Calculated properties

crystal  system  functional  remark  result
otherwise H-saturated Si(110)  reaction GeH3* + H* → GeH2* + H2(g) (elimination from an adsorbed fragment; the group's H leaves with the other site's H) at two bonded surface atoms (Si-GeH3 and Si-H), 1.25 nm² cell  RPBE//r2SCAN+rVV10  not checked against measurements; may be too high, as the path was followed without spin  forward activation energy 2.19 eV; overall barrier height, largest energy difference between any state and a later, higher one, counting desorption 2.19 eV
SiO₂ (amorphous, 4.1 surface F per nm²)  reaction aniline → NHPh* + H* (by N-H scission, opening one of the surface's Si-O bonds), 1.45 nm² cell  r2SCAN+rVV10  this method missed its lab check on barriers; one patch of a glass that a learned potential made; the slab has a lower form  activation energy from the adsorbed state 1.41 eV; apparent barrier (transition state vs. separated reactants) 0.71 eV